Computed values

Ag2HgSnSe2S2 (C2)
functional: r2SCAN meta-GGA
ΔE_f: -0.31 eV per atom

D03 Mg3Nd
functional: DFT (PBEsol)
ΔE_f: -0.08 eV per atom

La2Pt2Hg (Immm)
functional: r2SCAN meta-GGA
remark: doubtful: it relaxed to a cell whose proportions differ from the given one's by over 8%
ΔE_f: -1.02 eV per atom

monoclinic As3 Bi1 Cd2 Pb2 (C2, No. 5)
functional: HSE06 hybrid DFT
ΔE_f: 0.00 eV per atom

CdPbSb2 (I-42d)
functional: revTPSS
remark: doubtful: it includes the strain energy of another functional's geometry
ΔE_f: 0.17 eV per atom

Pb6ZnSe7 (I4/mmm)
functional: SevenNet-0 (machine-learned potential)
ΔE_f: -0.53 eV per atom

LiIBr2 (R-3m)
functional: r2SCAN meta-GGA
ΔE_f: -1.01 eV per atom

orthorhombic Ag1 Ba2 La2 Na1 S6 (Amm2, No. 38)
functional: AM05
remark: doubtful: it includes the strain energy of another functional's geometry
ΔE_f: -1.69 eV per atom

triclinic B2 S5 Sr2 (P1, No. 1)
functional: r2SCAN meta-GGA
ΔE_f: -1.38 eV per atom

tetragonal Al1 Ir1 O4 (I41md, No. 109)
functional: DFT (PBEsol)
ΔE_f: -1.78 eV per atom

tetragonal Nb1 Ru1 Si1 (P4/nmm, No. 129)
functional: MACE-MPA-0 (machine-learned potential)
ΔE_f: -0.55 eV per atom

BaSrPdAg (Amm2)
functional: SevenNet-l3i5 (machine-learned potential)
ΔE_f: -0.45 eV per atom

tetragonal As2 Si1 Sn1 (I-42d, No. 122)
functional: PET-OMAD-S (machine-learned potential)
ΔE_f: 0.11 eV per atom

monoclinic As1 Cd2 Hg1 I3 (Pm, No. 6)
functional: BEEF-vdW
ΔE_f: -0.49 eV per atom

Cs2RbNi3H9 (R-3m)
functional: HSE06 hybrid DFT
ΔE_f: -0.07 eV per atom

rhombohedral Cd1 Mg1 S1 Se1 (R3m, No. 160)
functional: r2SCAN+SOC
ΔE_f: -1.17 eV per atom

tetragonal Ag2 O5 Se2 Sr3 Y2 (I4/mmm, No. 139)
functional: DFT (PBEsol)
ΔE_f: -2.35 eV per atom

orthorhombic Ag2 Ge1 Mg1 S2 Se2 (Fmm2, No. 42)
functional: DFT (PBEsol)
ΔE_f: -0.47 eV per atom

tetragonal Mn1 Pb1 Rb2 S4 (I-42m, No. 121)
functional: r2SCAN meta-GGA
remark: not the ground state
ΔE_f: -0.97 eV per atom

hexagonal Ga3 Rh2 Y1 (P6/mmm, No. 191)
functional: DFT (PBEsol)
ΔE_f: -0.76 eV per atom

hexagonal C2 Si1 Ti2 W1 (P63/mmc, No. 194)
functional: PET-OMat-S (machine-learned potential)
ΔE_f: -0.60 eV per atom

rhombohedral Al3 In2 N2 Sb3 (R3m, No. 160)
functional: PET-OMat-S (machine-learned potential)
ΔE_f: 0.11 eV per atom

NiAs-type MgSe
functional: MACE-MPA-0+D3(BJ) (machine-learned potential)
ΔE_f: -1.32 eV per atom
lab value: MgSe (NaCl type (B1), Fm-3m): formation enthalpy = -272 kJ/mol, or -1.41 eV/atom (298 K)

monoclinic Ir2 S1 Se5 Zr1 (Cm, No. 8)
functional: r2SCAN+rVV10
ΔE_f: -0.75 eV per atom